| compound | case | functional | remark | free-surface segregation energy from a substitutional site in bulk RuAl (negative if bound) (solute on the RuAl fracture surface) [eV] |
|---|---|---|---|---|
| Co-for-Ru substitution at the coincidence-site-lattice interface of RuAl(110) with O-terminated α-quartz SiO2(0001) | solute coverage 1 atom per 1.26 nm², 10:6 coincidence cell, 0° rotation, SiO2 strained 1.1% and -1% | r2SCAN | not checked against measurements; an idealized interface, with no sites tried inside the SiO2; the partner has distorted; the host has moments that may be an artifact; the interface was relaxed in a higher electronic state; the conductor would break within itself first; the fracture surfaces are metastable; the bare oxygen-rich face may have a lower form | -0.42 |